DFT results

Task: estimate the r²SCAN+rVV10 result for LaYSiS5 [P21/c].
Answer: cell volume per atom 24.3 Å3/atom

Task: estimate the r²SCAN+rVV10 result for triclinic Mo1 O5 Zr1 [P-1].
Answer: cell volume per atom 12.2 Å3/atom

Task: estimate the r²SCAN+U result for orthorhombic Cu1 Mn1 O4 Sb1 [Imma].
Answer: compression modulus 112 GPa

Task: estimate the r²SCAN+rVV10 result for tetragonal Bi1 Cs2 In1 [I41cd].
Answer: net spin moment 0.00 Bohr magnetons per atom

Task: estimate the r2SCAN result for triclinic C2 Ca1 O6 Sn1 [P-1].
Answer: computed E_g 4.19 eV

Q: What does PBEsol give for LuSc3C3 [R3c]?
A: The net spin moment is 0.00 Bohr magnetons per atom.

Task: estimate the r2SCAN result for Rh2Pt3Zn3 [Pmmm].
Answer: density ρ 14.42 g/cm³, decomposition energy ΔE_d (compound minus competing phases) 98 meV per atom, cohesion energy 4.42 eV/atom and DOS(E_F) 0.59 per eV per atom

Q: What does PBEsol+DMFT at 600 K with a fixed double counting, paramagnetic give for tetragonal Be3 Fe4 Si1 [I4/mcm] (double counting: fixed, bands: pbesol, kelvin: 600)?
A: The DMFT-calculated electronic gap of the paramagnet is 0.0 eV, the m*/m_band (DMFT) is 2.12, the DMFT Sommerfeld coefficient per mole of formula units is 71.4 mJ/(mol K²), the largest long-lived local moment along one axis in paramagnetic DMFT is 0.81 μB and the largest instantaneous local magnetic moment along one axis from DMFT is 1.81 μB.

Task: estimate the r2SCAN result for triclinic Na1 Os1 Sb2 [P-1] (NSP calculation).
Answer: E_form -0.15 eV/atom

Task: estimate the r²SCAN+U+rVV10 result for triclinic O7 Ti1 W2 [P-1].
Answer: density ρ 7.77 g/cm³ and decomposition energy ΔE_d (compound minus competing phases) 21 meV per atom

Task: estimate the r²SCAN+D4 result for the (13-41) surface of S [R-3].
Answer: γ_surf 0.16 J m⁻²

Task: estimate the r2SCAN result for cubic N4 Ti3 Zr1 [Pm-3m].
Answer: compression modulus 282 GPa

Task: estimate the r²SCAN+rVV10 result for Y3BiO6 [Ibca].
Answer: net spin moment 0.00 Bohr magnetons per atom

Task: estimate the HSE06 result for tetragonal Al1 F4 In1 [P4/mbm].
Answer: computed E_g 3.72 eV

As measured, Bi1 Cr1 O3 (C2/c) has a saturation moment per atom of 0.01 μB (in a saturating field, approximate weak net moment of antiferromagnet, below 120 K).
Q: What does r2SCAN give for rhombohedral Bi1 Cr1 O3 [R3c]?
A: The net spin moment is 0.00 Bohr magnetons per atom.

Q: What does r²SCAN+U give for rhombohedral Ga1 O6 Sc3 [R-3]?
A: The net spin moment is 0.00 Bohr magnetons per atom.